## HfNbZr3 (P-1), (010) face, 7.0 Å film
HSE06 hybrid DFT results
density of states within about 0.2 eV of the Fermi level: 0.936 states/eV per atom

## As3GaIn7P5 (P3m1), neutral V_P (site 3 of 5), 48-atom cell
r2SCAN meta-GGA results
mean outward shift of the defect site's first shell of neighbours: -0.313 Å
largest shift of a host atom: 0.646 Å

## AlIrMo, (001) thin film, about 11 Å thick ({10-10} on the underlying hexagonal axes), with Cu for the outermost Al
HISS results
density of states within about 0.2 eV of the Fermi level: 0.547 states/eV per atom

## BiO3Sc (Pnma), (100) face, 8.8 Å film
mBEEF results
electron affinity: 3.38 eV

## Au2CuNiSn2 (Immm)
r2SCAN meta-GGA results
energy of formation: -0.08 eV/atom

## Bi2O6U (P-3m1), (11-20) face, 3.9 Å film
r2SCAN+D4 results
calculated smallest direct gap: 2.450 eV

## AgSb3 (R-3m), (11-20) surface, 12.6 Å film
r2SCAN+D3(BJ) results
work function: 4.50 eV

## Hf3O8Si (Immm)
r2SCAN meta-GGA results
bulk modulus: 240 GPa

## CoLaZn (P-62m)
SevenNet-l3i5 (machine-learned potential) results
lowest optical phonon at the zone centre (negative if imaginary): 21.78 cm⁻¹

## Mo2GaC MAX phase (P63/mmc), Pt substituting for Mo, 1 in 16
GGA-PBEsol results
substitution energy: 1.05 eV

## AlIn2N4Sc (Amm2), Hf_Sc, 1 in 4
HSE06 hybrid DFT results
calculated widest gap near the Fermi level: 2.093 eV
calculated gap between filled and empty levels: 0.000 eV

## MgRuIrGe (F-43m), neutral Ge vacancy, 32-atom cell
optB88-vdW results
density of states within about 0.4 eV of the Fermi level: 0.699 states/eV per atom

## Al6As5Sb (R3), neutral Sb_i, 48-atom cell
r2SCAN+D3(BJ) results
net spin moment of the cell: 1 μB
largest spin moment on one atom: 0.192 μB

## CuInSiTe4 (I-4), Mn_Cu, 1 in 5
HISS results
calculated widest gap near the Fermi level: 1.805 eV
net spin moment of the cell: 4 μB
largest spin moment on one atom: 4.578 μB

## AlAuScZn (F-43m)
HSE06 hybrid DFT results
remark: doubtful: it includes the strain energy of another functional's geometry
energy of formation: -0.56 eV/atom

## CoIr2Ru2 (R3m), (11-20) face, 5.3 Å film
GGA-PBEsol results
work function: 4.84 eV